Computed values

With HSE06 with spin–orbit coupling, we obtain for the interface of Ga0.6875In0.3125Sb with InAs, coherently strained to (001)-oriented GaSb a conduction band offset (InAs relative to Ga0.6875In0.3125Sb) of -0.799 eV, a valence band offset (Ga0.6875In0.3125Sb relative to InAs) of 0.710 eV, a calculated band gap of Ga0.6875In0.3125Sb of 0.351 eV and a calculated band gap of InAs of 0.263 eV.
Calculations on the interface of Ga0.875Al0.125N with Ga0.6875Al0.3125N, coherently strained to (0001)-oriented AlN with HSE06 with spin–orbit coupling yield a conduction band offset (Ga0.6875Al0.3125N relative to Ga0.875Al0.125N) of 0.231 eV, a calculated band gap of Ga0.875Al0.125N of 3.584 eV and a calculated band gap of Ga0.6875Al0.3125N of 3.965 eV.
Calculations on the interface of La0.5Bi0.5Ga0.25Sc0.75O3 with Pb0.5Sr0.5HfO3, coherently strained to (001)-oriented La0.5Bi0.5Ga0.25Sc0.75O3 with a dielectric-dependent hybrid with spin–orbit coupling (remark: this method failed a lab check: barrier for electrons) yield a conduction band offset (Pb0.5Sr0.5HfO3 relative to La0.5Bi0.5Ga0.25Sc0.75O3) of 0.020 eV.
Calculations on the interface of In0.0625Al0.5Ga0.4375N with GaN, coherently strained to (10−10)-oriented GaN with HSE06 with spin–orbit coupling yield a conduction band offset (GaN relative to In0.0625Al0.5Ga0.4375N) of -0.284 eV, a calculated band gap of In0.0625Al0.5Ga0.4375N of 3.657 eV and a calculated band gap of GaN of 3.222 eV.
Calculations on the interface of Ga0.125Al0.875N with Ga0.25Al0.75N, coherently strained to (10−10)-oriented AlN with HSE06 with spin–orbit coupling yield a conduction band offset (Ga0.25Al0.75N relative to Ga0.125Al0.875N) of -0.186 eV, a calculated band gap of Ga0.125Al0.875N of 5.297 eV and a calculated band gap of Ga0.25Al0.75N of 4.989 eV.
With HSE06 with spin–orbit coupling, we obtain for Ge/Si0.53125Ge0.46875 on Si(001) a conduction band offset (Si0.53125Ge0.46875 relative to Ge) of -0.229 eV, a valence band offset (Ge relative to Si0.53125Ge0.46875) of 0.573 eV, a calculated band gap of Ge of 0.455 eV and a calculated band gap of Si0.53125Ge0.46875 of 0.799 eV.
With HSE06 with spin–orbit coupling, we obtain for the interface of Al0.1875In0.8125As with MgTe0.25S0.75, coherently strained to (110)-oriented InP (remark: this method failed a lab check: barrier for electrons) a conduction band offset (MgTe0.25S0.75 relative to Al0.1875In0.8125As) of 0.879 eV.
With a dielectric-dependent hybrid with spin–orbit coupling, we obtain for the interface of SrGe0.25Hf0.75O3 with AgTaO3, coherently strained to (001)-oriented PrScO3 (remark: this method failed a lab check: barrier for electrons) a conduction band offset (AgTaO3 relative to SrGe0.25Hf0.75O3) of -2.337 eV.
Calculations on the interface of SrTiO3 with YScO3, coherently strained to (001)-oriented SrTiO3 with a dielectric-dependent hybrid with spin–orbit coupling (remark: this method failed a lab check: barrier for electrons) yield a conduction band offset (YScO3 relative to SrTiO3) of 3.074 eV.
Calculations on the interface of Ge with Hg0.5Zn0.5S0.875Se0.125, coherently strained to (110)-oriented GaAs with HSE06 with spin–orbit coupling (remark: this method failed a lab check: barrier for electrons) yield a conduction band offset (Hg0.5Zn0.5S0.875Se0.125 relative to Ge) of -0.523 eV.
With a dielectric-dependent hybrid with spin–orbit coupling, we obtain for the interface of β-Ga0.5Al1.5O3 with β-Ga1.25Al0.75O3, coherently strained to (010)-oriented β-Al0.25Ga1.75O3 a conduction band offset (β-Ga1.25Al0.75O3 relative to β-Ga0.5Al1.5O3) of -0.708 eV, a calculated band gap of β-Ga0.5Al1.5O3 of 6.705 eV and a calculated band gap of β-Ga1.25Al0.75O3 of 5.848 eV.
Calculations on the interface of Ba0.5Sr0.5Hf0.75Sn0.25O3 with Sr0.5Ba0.5HfO3, coherently strained to (001)-oriented Sr0.5Ba0.5HfO3 with a dielectric-dependent hybrid with spin–orbit coupling (remark: this method failed a lab check: barrier for electrons) yield a conduction band offset (Sr0.5Ba0.5HfO3 relative to Ba0.5Sr0.5Hf0.75Sn0.25O3) of -0.332 eV.
Calculations on the interface of Mg0.875Cd0.125Se with InP, coherently strained to (110)-oriented InP with HSE06 with spin–orbit coupling (remark: this method failed a lab check: barrier for electrons) yield a conduction band offset (InP relative to Mg0.875Cd0.125Se) of -0.597 eV.
Calculations on the interface of Pb0.5Sr0.5GeO3 with LaGaO3, coherently strained to (001)-oriented LaGaO3 with a dielectric-dependent hybrid with spin–orbit coupling (remark: this method failed a lab check: barrier for electrons) yield a conduction band offset (LaGaO3 relative to Pb0.5Sr0.5GeO3) of 3.891 eV.
With HSE06 with spin–orbit coupling, we obtain for the interface of In0.625Al0.0625Ga0.3125As with In0.9375Al0.0625As0.75P0.25, coherently strained to (110)-oriented InP a conduction band offset (In0.9375Al0.0625As0.75P0.25 relative to In0.625Al0.0625Ga0.3125As) of 0.074 eV, a valence band offset (In0.625Al0.0625Ga0.3125As relative to In0.9375Al0.0625As0.75P0.25) of 0.009 eV, a calculated band gap of In0.625Al0.0625Ga0.3125As of 0.648 eV and a calculated band gap of In0.9375Al0.0625As0.75P0.25 of 0.731 eV.
With HSE06 with spin–orbit coupling, we obtain for the interface of GaAs with In0.4375Al0.125Ga0.4375P, coherently strained to (001)-oriented GaAs a conduction band offset (In0.4375Al0.125Ga0.4375P relative to GaAs) of 0.302 eV, a valence band offset (GaAs relative to In0.4375Al0.125Ga0.4375P) of 0.523 eV, a calculated band gap of GaAs of 1.304 eV and a calculated band gap of In0.4375Al0.125Ga0.4375P of 2.129 eV.
With HSE06 with spin–orbit coupling, we obtain for the interface of In0.5625Ga0.4375As0.3125P0.6875 with Ga0.9375In0.0625As, coherently strained to (001)-oriented GaAs a conduction band offset (Ga0.9375In0.0625As relative to In0.5625Ga0.4375As0.3125P0.6875) of -0.012 eV, a valence band offset (In0.5625Ga0.4375As0.3125P0.6875 relative to Ga0.9375In0.0625As) of -0.235 eV, a calculated band gap of In0.5625Ga0.4375As0.3125P0.6875 of 1.438 eV and a calculated band gap of Ga0.9375In0.0625As of 1.191 eV.
Calculations on the interface of In0.75Al0.25P0.5Sb0.5 with AlSb0.8125P0.1875, coherently strained to (001)-oriented InAs with HSE06 with spin–orbit coupling yield a conduction band offset (AlSb0.8125P0.1875 relative to In0.75Al0.25P0.5Sb0.5) of 0.342 eV, a valence band offset (In0.75Al0.25P0.5Sb0.5 relative to AlSb0.8125P0.1875) of 0.026 eV, a calculated band gap of In0.75Al0.25P0.5Sb0.5 of 0.972 eV and a calculated band gap of AlSb0.8125P0.1875 of 1.340 eV.
With HSE06 with spin–orbit coupling, we obtain for the interface of Ga0.6875Al0.3125N with Ga0.5625Al0.4375N, coherently strained to (0001)-oriented GaN a conduction band offset (Ga0.5625Al0.4375N relative to Ga0.6875Al0.3125N) of 0.167 eV, a calculated band gap of Ga0.6875Al0.3125N of 3.795 eV and a calculated band gap of Ga0.5625Al0.4375N of 4.003 eV.
Calculations on CaHf0.75Sn0.25O3/LaScO3 on CaHf0.75Sn0.25O3(001) with a dielectric-dependent hybrid with spin–orbit coupling (remark: this method failed a lab check: barrier for electrons) yield a conduction band offset (LaScO3 relative to CaHf0.75Sn0.25O3) of 0.179 eV.
With a dielectric-dependent hybrid with spin–orbit coupling, we obtain for the interface of Sr0.5Pb0.5Zr0.75Ti0.25O3 with LaScO3, coherently strained to (001)-oriented LaScO3 (remark: this method failed a lab check: barrier for electrons) a conduction band offset (LaScO3 relative to Sr0.5Pb0.5Zr0.75Ti0.25O3) of 2.014 eV.
Calculations on In0.5625Al0.0625Ga0.375As/GaAs0.4375Sb0.5625 on InP(001) with HSE06 with spin–orbit coupling yield a conduction band offset (GaAs0.4375Sb0.5625 relative to In0.5625Al0.0625Ga0.375As) of 0.472 eV, a valence band offset (In0.5625Al0.0625Ga0.375As relative to GaAs0.4375Sb0.5625) of -0.470 eV, a calculated band gap of In0.5625Al0.0625Ga0.375As of 0.691 eV and a calculated band gap of GaAs0.4375Sb0.5625 of 0.693 eV.
Calculations on the interface of In0.6875Ga0.3125As0.5P0.5 with In0.9375Ga0.0625As0.25P0.75, coherently strained to (001)-oriented InP with HSE06 with spin–orbit coupling yield a conduction band offset (In0.9375Ga0.0625As0.25P0.75 relative to In0.6875Ga0.3125As0.5P0.5) of 0.051 eV, a valence band offset (In0.6875Ga0.3125As0.5P0.5 relative to In0.9375Ga0.0625As0.25P0.75) of 0.116 eV, a calculated band gap of In0.6875Ga0.3125As0.5P0.5 of 0.945 eV and a calculated band gap of In0.9375Ga0.0625As0.25P0.75 of 1.113 eV.
Calculations on the interface of SrZrO3 with Ca0.5Sr0.5HfO3, coherently strained to (001)-oriented LaSc0.75In0.25O3 with a dielectric-dependent hybrid with spin–orbit coupling (remark: this method failed a lab check: barrier for electrons) yield a conduction band offset (Ca0.5Sr0.5HfO3 relative to SrZrO3) of 0.633 eV.
With HSE06 with spin–orbit coupling, we obtain for the interface of AlSb0.875As0.125 with Ga0.4375Al0.5625Sb, coherently strained to (001)-oriented GaSb a conduction band offset (Ga0.4375Al0.5625Sb relative to AlSb0.875As0.125) of -0.012 eV, a valence band offset (AlSb0.875As0.125 relative to Ga0.4375Al0.5625Sb) of -0.264 eV, a calculated band gap of AlSb0.875As0.125 of 1.508 eV and a calculated band gap of Ga0.4375Al0.5625Sb of 1.232 eV.
With HSE06 with spin–orbit coupling, we obtain for the interface of MgS with ZnSe, coherently strained to (001)-oriented GaAs a conduction band offset (ZnSe relative to MgS) of -0.578 eV, a valence band offset (MgS relative to ZnSe) of -1.638 eV, a calculated band gap of MgS of 4.534 eV and a calculated band gap of ZnSe of 2.318 eV.
With a dielectric-dependent hybrid with spin–orbit coupling, we obtain for BaTiO3/K0.5Ag0.5SbO3 on SrTiO3(001) (remark: this method failed a lab check: barrier for electrons) a conduction band offset (K0.5Ag0.5SbO3 relative to BaTiO3) of -1.934 eV.
With HSE06 with spin–orbit coupling, we obtain for the interface of GaSb0.9375As0.0625 with GaSb0.875P0.125, coherently strained to (001)-oriented GaSb a conduction band offset (GaSb0.875P0.125 relative to GaSb0.9375As0.0625) of -0.005 eV, a valence band offset (GaSb0.9375As0.0625 relative to GaSb0.875P0.125) of 0.001 eV, a calculated band gap of GaSb0.9375As0.0625 of 0.500 eV and a calculated band gap of GaSb0.875P0.125 of 0.495 eV.
With HSE06 with spin–orbit coupling, we obtain for the interface of ZnSe with Zn0.8125Hg0.1875Se, coherently strained to (001)-oriented GaAs a conduction band offset (Zn0.8125Hg0.1875Se relative to ZnSe) of -0.488 eV, a valence band offset (ZnSe relative to Zn0.8125Hg0.1875Se) of -0.171 eV, a calculated band gap of ZnSe of 2.318 eV and a calculated band gap of Zn0.8125Hg0.1875Se of 1.659 eV.
With HSE06 with spin–orbit coupling, we obtain for the interface of Ga0.1875Al0.8125As with Al0.375In0.625P, coherently strained to (001)-oriented Al0.375In0.625P a conduction band offset (Al0.375In0.625P relative to Ga0.1875Al0.8125As) of 0.104 eV, a valence band offset (Ga0.1875Al0.8125As relative to Al0.375In0.625P) of 0.256 eV, a calculated band gap of Ga0.1875Al0.8125As of 1.882 eV and a calculated band gap of Al0.375In0.625P of 2.241 eV.
With HSE06 with spin–orbit coupling, we obtain for the interface of Al0.4375In0.5625Sb with InSb0.8125As0.1875, coherently strained to (001)-oriented InSb (remark: a layer has next to no gap) a conduction band offset (InSb0.8125As0.1875 relative to Al0.4375In0.5625Sb) of -0.662 eV, a valence band offset (Al0.4375In0.5625Sb relative to InSb0.8125As0.1875) of -0.072 eV, a calculated band gap of Al0.4375In0.5625Sb of 0.604 eV and a calculated band gap of InSb0.8125As0.1875 of -0.130 eV.
Calculations on the interface of NaNb0.5Ta0.5O3 with K0.5Na0.5Ta0.75Nb0.25O3, coherently strained to (001)-oriented SrTiO3 with a dielectric-dependent hybrid with spin–orbit coupling (remark: this method failed a lab check: barrier for electrons) yield a conduction band offset (K0.5Na0.5Ta0.75Nb0.25O3 relative to NaNb0.5Ta0.5O3) of -0.081 eV.